Computed values

VGe3 [Pm-3n], Si substituting for Ge, 16.7% Si; rSCAN; DOS within ~0.4 eV of EF 0.485 states/eV per atom; spin polarization around the Fermi energy -15.19 %; total spin magnetic moment of the cell 3.696 μB; largest atomic spin magnetic moment 1.756 μB
trigonal Pt3S2Se4 [P3m1, #156], Sb replacing S (SbS) (site 1 of 2), 1 out of 8; r2SCAN+D3(BJ); DOS within ~0.4 eV of EF 0.172 states/eV per atom
γ′-Co3Nb, Ta replacing Nb (TaNb), 1 out of 8; r2SCAN; DOS within ~0.4 eV of EF 0.835 states/eV per atom
Ag9InSnSb [P4mm], neutral Ag vacancy (next to 8 Ag and 4 Sb), 24-atom cell; LDA; DOS within ~0.4 eV of EF 0.362 states/eV per atom
InGaTe2 [R-3m], neutral Te vacancy, 28-atom cell; PBEsol (remark: doubtful); DOS within ~0.4 eV of EF 0.424 states/eV per atom
orthorhombic dinickel silicide; PBEsol; DOS within ~0.4 eV of EF 0.413 states/eV per atom
fluorite-type lutetium dihydride; r2SCAN+rVV10; DOS within ~0.4 eV of EF 0.181 states/eV per atom
Au5Sn [R32]; AM05; DOS within ~0.4 eV of EF 0.277 states/eV per atom